Crystal; Case; Method; Remark; Band position with Morse anharmonic correction [cm⁻¹]
β-Si3N4(0001) (NH2: 6.0 nm⁻², NH: 6.0 nm⁻²); band of the symmetric N-H stretch of weakly hydrogen-bonded NH2 bonded to Si (2 modes per cell) at the reacting site before the step N-H* + SiMe3Cl → N-SiMe2Cl* + CH4, 1.5 nm² per periodic cell; r²SCAN+rVV10; "such values missed their lab check in r2SCAN+rVV10; rough for a hydrogen-bonded group"; 3339
amorphous SiO2 with 4.1 OH per nm²; band of the O-H stretch of hydrogen-bonded OH bonded to Si (one mode per cell) at the reacting site before the step O-H* + O-Hf(NEtMe)3* → (O)2Hf(NEtMe)2* + HNEtMe (earlier: Hf(NEtMe)4 binds at O-H and loses NEtMe as HNEtMe), 1.5 nm² cell; r²SCAN+rVV10; "such values missed their lab check in r2SCAN+rVV10; one small patch, and a learned potential made the glass; rough for a hydrogen-bonded group"; 2778
AlN(0001), with OH on three in four of the top Al atoms and H2O on the rest; "band of the O-H stretch of hydrogen-bonded OH2 bonded to Al (the 2nd highest in wavenumber of 6 such; one mode per cell), 1.0 nm² cell"; r²SCAN+rVV10; "the slab has an unscreened polarization field; noisy force constants; rough for a hydrogen-bonded group"; 2764
hydroxylated α-Al2O3(0001) surface with 15.3 bridging OH groups per nm²; "band of the O-H stretch of hydrogen-bonded OH bonded to two Al (the highest in wavenumber of 4 such; one mode per cell) at the reacting site before the step O-H* + O-MoF5* → (O)2MoF4* + HF (earlier: MoF6 binds at O-H and loses F as HF), 1.4 nm² per periodic cell"; r²SCAN+rVV10; "such values missed their lab check in r2SCAN+rVV10; rough for a hydrogen-bonded group"; 3629
hydroxylated (-111) surface of monoclinic HfO2 with 2.3 terminal OH/nm² and 2.3 bridging OH/nm²; band of the O-H stretch of hydrogen-bonded OH bonded to two Hf (one mode per cell) at the reacting site after the step O-H* + HfCl4 → O-HfCl3* + HCl, 1.3 nm² per periodic cell; r²SCAN+rVV10; "such values missed their lab check in r2SCAN+rVV10; the product may have lower forms; rough for a hydrogen-bonded group"; 2747